{"formula": "PbHgS2", "sg": "Pmn21", "case": "at 1 GPa", "xc": "r2SCAN+rVV10", "calculated minimum direct energy gap [eV]": 0.353}
{"formula": "HgZn3Se3Te", "sg": "Pmm2", "xc": "DFT-r2SCAN", "calculated minimum direct energy gap [eV]": 0.820}
{"formula": "rock-salt magnesium selenide", "sg": "Fm-3m", "case": "under 3 GPa", "xc": "DFT-HSE06", "calculated minimum direct energy gap [eV]": 3.870, "expt.": "MgSe (zinc blende, F-43m) at ambient pressure: band gap = 4.05 eV (300 K)"}
{"formula": "K3Ga3SeS2Te3", "sg": "P1", "xc": "HSE06+D3(BJ)", "remark": "doubtful", "calculated minimum direct energy gap [eV]": 1.054}
{"formula": "CaTl2I4", "sg": "C2/m", "case": "uniaxially strained by -3.6% along [010], zero transverse strain", "xc": "DFT-HSE06", "calculated minimum direct energy gap [eV]": 3.452}
{"formula": "Al6P5As", "sg": "C222", "case": "+2.4% [010] uniaxial strain", "xc": "DD-r2SCANH", "calculated minimum direct energy gap [eV]": 2.324}
{"formula": "calcium fluoroberyllate (CaBeF4)", "sg": "I4_1/a", "case": "under +5.4% shear between [110] and [001]", "xc": "PBE0", "calculated minimum direct energy gap [eV]": 11.13, "strain energy [meV atom⁻¹]": 4.231, "σ_shear [GPa]": 2.279}
{"formula": "SrInS2Cl", "sg": "C2/m", "xc": "DFT-HSE06", "calculated minimum direct energy gap [eV]": 2.896}